Simulation summary

Crystal & System & Method & Remark & Core-level Mo 3d5/2 binding-energy shift (relative to Mo bonded to 6 C in gaseous hexacarbonylmolybdenum) [eV] & Initial-state part of the Mo 3d5/2 shift (relative to Mo bonded to 6 C in gaseous hexacarbonylmolybdenum) [eV] & Final-state (screening) part of the Mo 3d5/2 shift (relative to Mo bonded to 6 C in gaseous hexacarbonylmolybdenum) [eV] \\
\hline
β-Si$_3$N$_4$ (0001) facet functionalized with NH$_2$ at 6.0/nm² and NH at 6.0/nm² & Mo atom (in C5MoO5; bonded to 5 C, and to N of the surface) of the adsorbed product of the step Mo(CO)6 → Mo(CO)5* + CO, surface coverage 0.67 nm⁻² & r2SCAN ΔSCF on r2SCAN+rVV10 geometries & not checked against measurements; the product may have lower forms; less sure for a transition metal in a compound & -2.46 & -1.61 & -0.85 \\